| crystal | space group | method | Vzz at the V nucleus [×10²¹ V/m²] | asymmetry parameter η of the V EFG tensor | V NQCC (absolute value) [MHz] | highest NQR transition frequency for V [MHz] |
|---|---|---|---|---|---|---|
| Cr2VO6 | Pbcn | r2SCAN+U | 2.92 | 0.89 | 3.67 | 0.721 |